With r2SCAN, we obtain for Ca2FeRh2 (space group Immm) a Vzz(Ca) of -3.06 ×10²¹ V/m², a Ca quadrupolar asymmetry parameter ηQ of 0.51, a magnitude of e²qQ/h at the Ca site of 3.02 MHz, a highest nuclear quadrupole resonance frequency of calcium of 0.629 MHz, a Vzz(Fe) of -3.62 ×10²¹ V/m² and a Fe quadrupolar asymmetry parameter ηQ of 0.77.

Calculations on Ba4 N8 Pu1 Th3 (space group R-3m) with r2SCAN yield a Vzz(Th) of 44.3 ×10²¹ V/m², a Th quadrupolar asymmetry parameter ηQ of 0.09, a magnitude of e²qQ/h at the Th site of 3330 MHz and a highest nuclear quadrupole resonance frequency of thorium of 997 MHz.

With r2SCAN, we obtain for LiSm2IrO6 (space group P21/c) a Vzz(Li) of 0.099 ×10²¹ V/m², a Li quadrupolar asymmetry parameter ηQ of 0.86, a magnitude of e²qQ/h at the Li site of 0.096 MHz and a highest nuclear quadrupole resonance frequency of lithium of 0.054 MHz.

With r²SCAN+rVV10, we obtain for C14H19NO2 (space group P2_1) a Vzz(N) of -6.60 ×10²¹ V/m², a N quadrupolar asymmetry parameter ηQ of 0.37, a magnitude of e²qQ/h at the N site of 3.26 MHz and a highest nuclear quadrupole resonance frequency of nitrogen of 2.75 MHz.

With r2SCAN, we obtain for Al2 Cr1 Pt9 (space group P4/mmm) a Vzz(Al) of -0.07 ×10²¹ V/m², an Al quadrupolar asymmetry parameter ηQ of 0.00, a magnitude of e²qQ/h at the Al site of 0.242 MHz and a highest nuclear quadrupole resonance frequency of aluminum of 0.073 MHz.

With r2SCAN, we obtain for SrNi2Si (space group Pmmn) a Vzz(Sr) of -10.1 ×10²¹ V/m², a Sr quadrupolar asymmetry parameter ηQ of 0.09, a magnitude of e²qQ/h at the Sr site of 74.5 MHz, a highest nuclear quadrupole resonance frequency of strontium of 12.4 MHz, a Vzz(Ni) of 5.67 ×10²¹ V/m² and a Ni quadrupolar asymmetry parameter ηQ of 0.28.

Calculations on Ca2 Y1 (space group Cmcm) with r2SCAN yield a Vzz(Y) of -1.89 ×10²¹ V/m² and an Y quadrupolar asymmetry parameter ηQ of 0.18.

Calculations on NaZnUN3 (space group P21/m) with r2SCAN yield a Vzz(Na) of -1.00 ×10²¹ V/m², a Na quadrupolar asymmetry parameter ηQ of 0.37, a magnitude of e²qQ/h at the Na site of 2.53 MHz, a highest nuclear quadrupole resonance frequency of sodium of 1.29 MHz, a Vzz(Zn) of -12.8 ×10²¹ V/m² and a Zn quadrupolar asymmetry parameter ηQ of 0.27.

With r²SCAN+rVV10, we obtain for Br6 Cs1 Li1 Tc1 (space group P312) a Vzz(Br) of 32.8 ×10²¹ V/m², a Br quadrupolar asymmetry parameter ηQ of 0.14, a magnitude of e²qQ/h at the Br site of 245 MHz and a highest nuclear quadrupole resonance frequency of bromine of 123 MHz.

With r²SCAN+rVV10, we obtain for Sb2 Sc1 Y1 (space group R-3m) a Vzz(Y) of 0.29 ×10²¹ V/m², an Y quadrupolar asymmetry parameter ηQ of 0.00, a Vzz(Sc) of -0.05 ×10²¹ V/m², a Sc quadrupolar asymmetry parameter ηQ of 0.00, a magnitude of e²qQ/h at the Sc site of 0.263 MHz and a highest nuclear quadrupole resonance frequency of scandium of 0.056 MHz.

Calculations on Cu2 Mg1 Nd2 (space group P4/mbm) with r2SCAN yield a Vzz(Mg) of 0.83 ×10²¹ V/m², a Mg quadrupolar asymmetry parameter ηQ of 0.00, a magnitude of e²qQ/h at the Mg site of 3.98 MHz, a highest nuclear quadrupole resonance frequency of magnesium of 1.19 MHz, a Vzz(Cu) of 4.46 ×10²¹ V/m² and a Cu quadrupolar asymmetry parameter ηQ of 0.43.

With r²SCAN+rVV10, we obtain for ThNBr (space group P4/nmm) a Vzz(Th) of 33.4 ×10²¹ V/m², a Th quadrupolar asymmetry parameter ηQ of 0.00, a magnitude of e²qQ/h at the Th site of 2514 MHz, a highest nuclear quadrupole resonance frequency of thorium of 754 MHz, a Vzz(N) of 0.59 ×10²¹ V/m² and a N quadrupolar asymmetry parameter ηQ of 0.00.

Calculations on TaCrGa (space group Imma) with r2SCAN yield a Vzz(Ta) of -4.70 ×10²¹ V/m², a Ta quadrupolar asymmetry parameter ηQ of 0.39, a magnitude of e²qQ/h at the Ta site of 360 MHz, a highest nuclear quadrupole resonance frequency of tantalum of 76.0 MHz, a Vzz(Cr) of 1.88 ×10²¹ V/m² and a Cr quadrupolar asymmetry parameter ηQ of 0.29.

Calculations on Ag2 Ge2 Nd1 (space group I4/mmm) with r2SCAN yield a Vzz(Ag) of -3.28 ×10²¹ V/m², an Ag quadrupolar asymmetry parameter ηQ of 0.00, a Vzz(Ge) of 5.17 ×10²¹ V/m², a Ge quadrupolar asymmetry parameter ηQ of 0.00, a magnitude of e²qQ/h at the Ge site of 24.5 MHz and a highest nuclear quadrupole resonance frequency of germanium of 4.08 MHz.

Calculations on HfTaSnC (space group P-3m1) with r2SCAN yield a Vzz(Hf) of 10.5 ×10²¹ V/m², a Hf quadrupolar asymmetry parameter ηQ of 0.00, a magnitude of e²qQ/h at the Hf site of 853 MHz, a highest nuclear quadrupole resonance frequency of hafnium of 183 MHz, a Vzz(Ta) of 2.41 ×10²¹ V/m² and a Ta quadrupolar asymmetry parameter ηQ of 0.00.

With r2SCAN, we obtain for BaAg3Ga (space group Fmm2) a Vzz(Ba) of -2.64 ×10²¹ V/m², a Ba quadrupolar asymmetry parameter ηQ of 0.14, a magnitude of e²qQ/h at the Ba site of 15.0 MHz, a highest nuclear quadrupole resonance frequency of barium of 7.54 MHz, a Vzz(Ga) of 1.11 ×10²¹ V/m² and a Ga quadrupolar asymmetry parameter ηQ of 0.14.

With r²SCAN+rVV10, we obtain for CrBrF6 (space group P21) a Vzz(Cr) of 0.40 ×10²¹ V/m², a Cr quadrupolar asymmetry parameter ηQ of 0.87, a magnitude of e²qQ/h at the Cr site of 1.46 MHz, a highest nuclear quadrupole resonance frequency of chromium of 0.818 MHz, a Vzz(Br) of -155 ×10²¹ V/m² and a Br quadrupolar asymmetry parameter ηQ of 0.11.

With r2SCAN, we obtain for Mn3 Pt12 Ta1 (space group P4/mmm) a Vzz(Ta) of -2.57 ×10²¹ V/m², a Ta quadrupolar asymmetry parameter ηQ of 0.00, a magnitude of e²qQ/h at the Ta site of 197 MHz and a highest nuclear quadrupole resonance frequency of tantalum of 42.2 MHz.

With r2SCAN, we obtain for N1 Pd1 Rh1 Sr2 (space group P4/mmm) a Vzz(Sr) of -8.35 ×10²¹ V/m², a Sr quadrupolar asymmetry parameter ηQ of 0.01, a magnitude of e²qQ/h at the Sr site of 61.6 MHz, a highest nuclear quadrupole resonance frequency of strontium of 10.3 MHz, a Vzz(Rh) of -17.1 ×10²¹ V/m² and a Rh quadrupolar asymmetry parameter ηQ of 0.00.

With r2SCAN, we obtain for Ce1 Mn1 Ni4 (space group F-43m) a Vzz(Ce) of 0.00 ×10²¹ V/m², a Vzz(Mn) of 0.00 ×10²¹ V/m², a Vzz(Ni) of -3.42 ×10²¹ V/m², a Ni quadrupolar asymmetry parameter ηQ of 0.00, a magnitude of e²qQ/h at the Ni site of 13.4 MHz and a highest nuclear quadrupole resonance frequency of nickel of 6.70 MHz.

Calculations on Bi1 O4 Y1 (space group C2/c) with r2SCAN yield a Vzz(Y) of -4.12 ×10²¹ V/m², an Y quadrupolar asymmetry parameter ηQ of 0.11, a Vzz(Bi) of -19.7 ×10²¹ V/m², a Bi quadrupolar asymmetry parameter ηQ of 0.00, a magnitude of e²qQ/h at the Bi site of 201 MHz and a highest nuclear quadrupole resonance frequency of bismuth of 33.4 MHz.

Calculations on Al3 Ir1 Sr1 (space group Imma) with r2SCAN yield a Vzz(Sr) of 2.67 ×10²¹ V/m², a Sr quadrupolar asymmetry parameter ηQ of 0.11, a magnitude of e²qQ/h at the Sr site of 19.7 MHz and a highest nuclear quadrupole resonance frequency of strontium of 3.28 MHz.

With r²SCAN+rVV10, we obtain for CaMgBr4 (space group C2/m) a Vzz(Ca) of 0.97 ×10²¹ V/m², a Ca quadrupolar asymmetry parameter ηQ of 0.91, a magnitude of e²qQ/h at the Ca site of 0.956 MHz, a highest nuclear quadrupole resonance frequency of calcium of 0.187 MHz, a Vzz(Mg) of 0.34 ×10²¹ V/m² and a Mg quadrupolar asymmetry parameter ηQ of 0.75.

With r2SCAN, we obtain for Au1 Ca1 Sr2 (space group Pnma) a Vzz(Sr) of 2.71 ×10²¹ V/m², a Sr quadrupolar asymmetry parameter ηQ of 0.64, a magnitude of e²qQ/h at the Sr site of 20.0 MHz, a highest nuclear quadrupole resonance frequency of strontium of 3.21 MHz, a Vzz(Ca) of -2.48 ×10²¹ V/m² and a Ca quadrupolar asymmetry parameter ηQ of 0.13.

Calculations on Bi1 Br1 O2 Pb1 (space group Cmcm) with r2SCAN yield a Vzz(O) of -3.26 ×10²¹ V/m², an O quadrupolar asymmetry parameter ηQ of 0.93, a magnitude of e²qQ/h at the O site of 2.02 MHz, a highest nuclear quadrupole resonance frequency of oxygen of 0.540 MHz, a Vzz(Br) of 2.73 ×10²¹ V/m² and a Br quadrupolar asymmetry parameter ηQ of 0.01.

Calculations on Ga1 Ir1 Sc1 Ti1 (space group P4mm) with r2SCAN yield a Vzz(Sc) of -1.16 ×10²¹ V/m², a Sc quadrupolar asymmetry parameter ηQ of 0.00, a magnitude of e²qQ/h at the Sc site of 6.14 MHz, a highest nuclear quadrupole resonance frequency of scandium of 1.32 MHz, a Vzz(Ti) of 1.58 ×10²¹ V/m² and a Ti quadrupolar asymmetry parameter ηQ of 0.00.

With r2SCAN, we obtain for Sn3 Y1 (space group I4/mmm) a Vzz(Y) of 2.59 ×10²¹ V/m² and an Y quadrupolar asymmetry parameter ηQ of 0.00.

Calculations on Na2 Np1 S4 Sn1 (space group P2/m) with r2SCAN yield a Vzz(Sn) of 1.34 ×10²¹ V/m² and a Sn quadrupolar asymmetry parameter ηQ of 0.59.

With r2SCAN, we obtain for Ba3 Ga1 Pt8 (space group R3m) a Vzz(Ga) of -7.33 ×10²¹ V/m², a Ga quadrupolar asymmetry parameter ηQ of 0.00, a magnitude of e²qQ/h at the Ga site of 30.3 MHz and a highest nuclear quadrupole resonance frequency of gallium of 15.1 MHz.

Calculations on Zr2NiIn5 (space group P42/mnm) with r2SCAN yield a Vzz(Ni) of 3.41 ×10²¹ V/m², a Ni quadrupolar asymmetry parameter ηQ of 0.07, a magnitude of e²qQ/h at the Ni site of 13.4 MHz and a highest nuclear quadrupole resonance frequency of nickel of 6.68 MHz.

With r²SCAN+U, we obtain for In2 Mn3 O14 Sb3 (space group C2/m) a Vzz(In) of -16.8 ×10²¹ V/m², an In quadrupolar asymmetry parameter ηQ of 0.62, a magnitude of e²qQ/h at the In site of 313 MHz and a highest nuclear quadrupole resonance frequency of indium of 50.5 MHz.

With r2SCAN, we obtain for O3 Rb3 Tl1 (space group C2/m) a Vzz(Tl) of 32.4 ×10²¹ V/m² and a Tl quadrupolar asymmetry parameter ηQ of 0.28.